Calculated properties

Task: estimate the GLLB-SC result for monoclinic TiZrHf2S8 [P2/m] (remark: doubtful).
Answer: electron effective mass 0.72 m_0

Q: What does LDA give for cubic AgRbF3 [Pm-3m] (Pm-3m starting model)?
A: The compression modulus is 82 GPa.